Compound & Space group & Case & Functional & Remark & Result \\
\hline
hexagonal close-packed Zn & - & - & DFT (LDA) & doubtful & DOS within ~0.2 eV of E$_{F}$ 0.175 states/eV per atom \\
monoclinic AlLaO$_{8}$Ta$_{2}$ & #3 & - & MACE-MPA-0 (machine-learned potential) & - & volume per atom 12 Å3/atom \\
CoPtGeSi & P21 & - & DFT-PBE & - & ρ$_{calc}$ 10.38 g/cm^3; unit cell dimension a 4.529 angstrom; unit-cell edge length b 4.472 angstrom; c lattice constant 5.622 angstrom; β angle of the conventional unit cell 94.84 deg; average distance from the Co site to its 4 nearest neighbors 2.406 angstrom \\
Ta2NbMoCo8 & P3m1 & +1.6% biaxial strain in the (0001) plane & DFT-PBE & - & computed band-gap energy 0.0 eV \\